Computed values

Within HISS, an O vacancy with 2 Y in place of 2 Hf beside it near the interface of monoclinic HfO2(001) on amorphous SiO2 (0.7 Å into the monoclinic HfO2 from interface 1) (remark: one site in one model; the same calculation in HSE06 missed its lab check) is found to have a defect level (0/-1) measured from the valence band edge of monoclinic HfO$_2$ of 5.81 eV.